According to DFT-r2SCAN, Zn₂Cu₃Sr₃ [Cmcm] has a L* of 84, an a* of -1, a CIE 1976 b* coordinate of 6 and a chroma (C*ab) of 6.
At the DFT-r2SCAN level, MnCa₂Se₃ [Pnma] shows a me* of 0.80 m_0.
According to DFT-r2SCAN, GaZrPt₂ [Fm3̄m] has a density of states at the Fermi energy of 0.52 per eV per atom.
According to DFT-r2SCAN, Hf3NiRh2InAl2 [Amm2] has a formation enthalpy of -0.8 eV atom⁻¹.
According to DFT-r2SCAN, LaIrSiP [P4/nmm] has a real part of the relative permittivity at 633 nm of 12 and an imaginary dielectric function ε2(633 nm) of 8.8.
According to DFT-r2SCAN, GaRuCa [P4/nmm] has a ⟨V_Bader⟩(Ca) of 16.0 Å³, a ⟨V_Bader⟩(Ru) of 23.3 Å³ and a ⟨V_Bader⟩(Ga) of 25.0 Å³.
At the r2SCAN+rVV10 level, RbFeTe2 [C2/c] shows an EFG tensor eigenvalue Vzz for Rb of 1.13 ×10²¹ V/m², an electric field gradient asymmetry η at the rubidium nucleus of 0.35, a magnitude of the Rb quadrupole coupling constant of 3.63 MHz, a highest ν_NQR(Rb) of 1.85 MHz, an EFG tensor eigenvalue Vzz for Fe of -0.86 ×10²¹ V/m² and an electric field gradient asymmetry η at the iron nucleus of 0.00.
At the DFT-r2SCAN level, SrYPt2P2 [P-3m1] shows a L* of 71, an a* of 2, a CIE 1976 b* coordinate of 16 and a chroma (C*ab) of 16.
At the DFT-r2SCAN level, La4Pd12Ga [Im-3m] shows a reflectance at a wavelength of 450 nm of 49 %, a reflectance at a wavelength of 550 nm of 47 %, a reflectance at a wavelength of 633 nm of 44 % and a reflectance at a wavelength of 650 nm of 44 %.
According to DFT-r2SCAN, PtNi₃Mo [P1̄] has a ⟨V_Bader⟩(Mo) of 12.9 Å³, a ⟨V_Bader⟩(Ni) of 10.9 Å³ and a ⟨V_Bader⟩(Pt) of 16.7 Å³.
At the DFT-HSE06 level, Fe₂Cs₆O₅ [C2/m] shows a calculated direct gap Eg^dir of 3.03 eV.
According to DFT-r2SCAN, Na₂S₂O₇ [P1̄] has an elastic stiffness constant C11 of 76.1 GPa, an elastic stiffness constant C12 of 20.3 GPa, an elastic stiffness constant C13 of 12.6 GPa, an elastic stiffness constant C22 of 65.9 GPa, an elastic stiffness constant C23 of 17.0 GPa and an elastic stiffness constant C33 of 59.1 GPa.
According to DFT-r2SCAN, Bi₃O₅ [C2/m] has an elastic stiffness constant C46 of -19.9 GPa.
According to DFT-r2SCAN, Al₆MoZr [P4/mmm] has a closest Al–Al contact distance of 2.73 Å, a distance between the nearest molybdenum and aluminum atoms of 2.73 Å and a distance between the nearest zirconium and aluminum atoms of 2.73 Å.
At the DFT-r2SCAN level, In₄Ti₈CN₃ [P3̄m1] shows a G-modulus of 94.4 GPa, a Young's modulus E of 232 GPa, a Poisson coefficient of 0.23, a density ρ of 6.41 g/cc, an incompressibility K of 144 GPa and an AU of 0.08.
At the DFT-r2SCAN level, Rh₅VZr₆ [Immm] shows a Zr-4d N(EF) per eV per Zr atom of 0.81, a V-3d N(EF) per eV per V atom of 0.72 and a Rh-4d N(EF) per eV per Rh atom of 0.56.